| Crystal | Symmetry | System | Method | Remark | Top optical phonon [cm-1] |
|---|---|---|---|---|---|
| MoB2 | P63/mmc | on the lattice of CrB2 | PBEsol | without LO-TO splitting | 1091 |